Simulation summary

Crystal  Symmetry  Method  Heat of formation [eV/atom]
hexagonal ScTi₅Ga₃  P6₃/mcm, No. 193  DFT-r2SCAN  -0.43
C14H14N2  P-1  r2SCAN+rVV10  0.01
triclinic C₁₀H₁₀O₃  P1̄, No. 2  r2SCAN+rVV10  -0.28
C6H15BaO13P3  P-1  r2SCAN+rVV10  -1.23
monoclinic La₅YP₆  C2/m, No. 12  r2SCAN+rVV10  -1.81
cubic Au₂AgSn  Fm3̄m, No. 225  DFT-r2SCAN  -0.03
monoclinic NaCdMnCl₅  C2/c, No. 15  r2SCAN+U+rVV10  -1.58
LiCuF3  Cc  DFT-r2SCAN  -2.35
tetragonal HfTiMnFe  P4mm, No. 99  DFT-r2SCAN  -0.10
monoclinic Dy₂Pt₉Ge₃  C2/c, No. 15  DFT-r2SCAN  -0.84
monoclinic CaBi₂RuO₆  C2, No. 5  DFT-r2SCAN  -1.61
tetragonal Sr₂Pd₄In₃Ga  P4̄m2, No. 115  DFT-r2SCAN  -0.68